Computed values

TiMnGa$_{2}$ (space group #123) by DFT-HSE06 => largest local magnetic moment (spin contribution) 4.258 Bohr magnetons
PtAl$_{7}$ (space group #2) by PET-OMAD-S (machine-learned potential) => lowest zone-center optical phonon frequency (negative if imaginary) 75.88 cm^-1